wurtzite-type GaN with strontium substituted on 25% and zirconium on 25% of the cation sites (zero stress, one Ga24Sr12Zr12N48 special quasirandom structure (SQS)) was studied in r2SCAN+rVV10 (remark: not checked against measurements), where its kt^2 equals 10.0 %.
a bilayer of α-In2Se3-type Ga2S3 (fourfold side up) on α-In2Se3-type Ga2S3 (fourfold side down) with its upper layer shifted 7/12 of the cell's long diagonal from AbBcA AbCcA stacking (sites lettered from the bottom, anions in capitals, AbBcA BcAaB is at 1/3) was studied in r2SCAN+rVV10 (remark: not checked against measurements), where its energy relative to AbBcA BcAaB stacking equals 11.58 meV per unit cell and its van der Waals gap (distance between facing atomic planes) equals 3.232 angstrom.
Within ωB97M-V//r2SCAN+rVV10, the reaction Al* + 3 F* + CH4(g) → Al vacancy + AlF2(CH3)(g) + HF(g) at a top Al atom (originally bonded to 4 F and 2 O) on AlOF in the amorphous phase (1.39 nm² cell of a rebuilt version of the surface) (remark: r2SCAN+rVV10 missed its lab check on which materials etch; one site of one small amorphous model) is found to have a net reaction energy per atom removed of 7.09 eV.
Within ωB97M(2) with measured sublimation enthalpies and rev-vdW-DF2's formation energy of the solid, the formation of solid MoSi2 from gaseous Mo(PF3)6 and Si2H6 with release of 6 PF3(g) and 3 H2(g) (remark: the same calculation in ωB97M-V missed its lab check) is found to have a ΔHr at 298 K of 1.02 eV.